At the SCAN+rVV10 level, Sn3Fe3Ru3TiHf2 (Imm2, no. 44) shows a calculated bandgap of 0.36 eV.
At the DFT-LDA level, Cs2TlVSe4 (I-42m) (-2.25% uniaxial strain along [110], other dimensions held) shows a calculated lowest direct bandgap of 1.579 eV.
According to HSE06 hybrid DFT, rocksalt cadmium selenide (biaxially strained by +2.4% in the (110) plane) (remark: doubtful) has a calculated lowest direct bandgap of 1.443 eV. In experiments on unstrained CdSe (hexagonal, P63mc), the band gap is 1.74 eV.
At the PET-MAD-S 1.6 (machine-learned potential) level, CuAuPtTi (I-4m2, no. 119) shows a lowest optical phonon frequency at Γ (imaginary shown as negative) of 91.28 1/cm.
At the HSE06 hybrid DFT level, Ni3Ru (I4/mmm, no. 139) (remark: doubtful: the cells may be in different spin or electronic states, so their differences needn't come from the stated change) shows an average volume per atom of 11.1 Å³ per atom.
At the r2SCAN meta-GGA level, Al3GaN2P2 (Pm, no. 6) (+4.5% axial strain in the [001] direction) shows an a-axis length of 5.610 Å, a cell parameter along the b axis of 3.429 Å, a c lattice constant of 6.329 Å, a ρ of 3.282 g cm⁻³, an average nearest-neighbor distance of 2.044 Å and a min. P–1NN distance of 2.294 Å.
At the GGA-PBEsol level, Al4CdSb4S (R3m, no. 160) shows a m_e* of 0.12 m_e.
At the HSE06 hybrid DFT level, MoRhAl (I4mm) shows an average volume per atom of 14.0 Å³ per atom.
According to GGA-PBEsol, GaIn2Sc4N7 (R3m, no. 160) has a calculated bandgap of 0.95 eV.
According to HSE03, ordered W0.25Mo0.75 (Immm, no. 71) (remark: without LO-TO splitting) has an ω_max(Γ) of 278 1/cm.
At the RPA@r2SCAN level, MoTaCN (Pmm2, no. 25) shows a formation energy of -0.70 eV per atom.
At the PBEsol+DMFT level, Au5V (P2/m, no. 10) shows a maximum dynamically screened moment of a d shell in the paramagnetic state of 3.153 μ_B and a maximum equal-time d-shell moment of 3.353 μ_B.
According to r2SCAN+rVV10, Al2Cu3Ni (Cmmm, no. 65) has a calculated bandgap of 0.00 eV.
According to SevenNet-0 (machine-learned potential), AuTiSi2 (P4/mmm, no. 123) (remark: doubtful: it relaxed to a cell whose proportions differ from the given one's by over 8%) has a lowest optical phonon frequency at Γ (imaginary shown as negative) of 79.41 1/cm.
At the r2SCAN meta-GGA level, PbHf2Sr3O9 (P-3m1, no. 164) shows a lowest optical phonon frequency at Γ (imaginary shown as negative) of -140.4 1/cm, a one-third of the trace of the high-frequency dielectric tensor of 4.209, a long-wavelength index of refraction (isotropic average) of 2.051 and an optical anisotropy Δn (n_e − n_o) of -0.002.
According to r2SCAN meta-GGA, Al3Hf6CN2 (C2/m, no. 12) has a lowest optical phonon frequency at Γ (imaginary shown as negative) of 105.3 1/cm.